First-principles data

Calculations on Sc4SiGe3 in No. 8 with SevenNet-l3i5 (machine-learned potential) (remark: without LO-TO splitting) yield a highest optical phonon frequency at Γ of 299 1/cm.
With PET-OMat-S (machine-learned potential), we obtain for MgMn5Se6 in No. 189 (remark: without LO-TO splitting) a highest optical phonon frequency at Γ of 245 1/cm.
With HSE06, we obtain for SrCuBi in P-6m2 (remark: without LO-TO splitting) a highest optical phonon frequency at Γ of 162 1/cm.
With PET-OMat-S+D3(BJ) (machine-learned potential), we obtain for C14H8S6 in No. 14 (at 2 GPa) (remark: without LO-TO splitting) a highest optical phonon frequency at Γ of 3212 1/cm.